We ran HSE on monoclinic Sc₂SiGeO₇ in P2₁ and found that its calculated band gap is 6.6 eV. When the (110) surface of Fe4PtNi in Pmmm (4.2 Å film) is calculated with GGA-PBEsol, the work function is 4.9 eV. We ran HSE06+BSE on monoclinic ScCl₂Br in C2/m and found that its binding energy of the lowest direct exciton is 1.284 eV, its energy of the lowest bright exciton is 3.677 eV and its refractive index at 589 nm with excitons is 2.141. We ran GGA-PBEsol on a neutral silver vacancy in monoclinic AgRhF₄ in C2/c (24-atom cell) and found that its calculated widest gap near the Fermi level is 1.192 eV and its calculated gap between filled and empty levels is 0.000 eV. When silicon incorporated on the carbon sublattice in cubic TiNb₃CN₃ in Pm-3m (1 in 4) is calculated with HSE, the density of states within about 0.4 eV of the Fermi level is 0.344 states/eV per atom. When hexagonal LaZrNi₄Ga₂ in P-6m2 is calculated with WC, the density of states within about 0.4 eV of the Fermi level is 0.712 states/eV per atom. We ran PET-MAD-S 1.6 (machine-learned potential) on monoclinic AuZn₅ in P2₁/m (remark: doubtful) and found that its formation energy is -0.1 eV/atom. When a film, in (11-20) orientation, of V₂AlC (vanadium aluminum carbide) (about 7 Å thick (on the ordered crystal's own axes)) is calculated with HISS, the density of states within about 0.2 eV of the Fermi level is 0.350 states/eV per atom. When a neutral zinc vacancy in rhombohedral SnZnGe₂O₆ in R3 (40-atom cell) is calculated with r²SCAN, the mean outward shift of the defect site's first shell of neighbours is 0.141 Å and the largest shift of a host atom is 0.390 Å. When orthorhombic ZrRh₂ in Pnma is calculated with GGA-PBEsol, the bulk modulus is 209 GPa. We ran GGA-PBEsol on Ba2LaRuS3O3 in Fmm2 and found that its volume is 20 Å³/atom. When monoclinic HfTaS₂Se₂ in C2/m is calculated with PET-MAD-S 1.6 (machine-learned potential) (remark: doubtful: it includes the strain energy of another functional's geometry), the formation energy is -1.3 eV/atom.